Crystal & Space group & Case & Functional & Remark & Formation energy [eV] \\
\hline
Ge2SSb4Te7 & Pm, No. 6 & neutral germanium-on-tellurium antisite defect (site 6 of 7), 28-atom cell, from the pure elements & HSE06 & doubtful: it includes the strain energy of another functional's geometry & 1.44 \\